First-principles data

1. clean Co(0001) surface, surface Co atom (bonded to 9 Co, and to Cl of the adsorbate; 0.1 Å above the adsorbate-free surface's top heavy atom; one of 10 alike) beside reacted GeCl4 (split into Ge (on Co) and 4 × Cl (on Co)), surface coverage 1.19 nm⁻²: RPBE ΔSCF on r²SCAN+rVV10 geometries (remark: its lab check passed, but had no case like this; other products may be lower; about the mean of a spin-split line) core-level Co 2p3/2 binding-energy shift (relative to the substrate's own line) -0.17 eV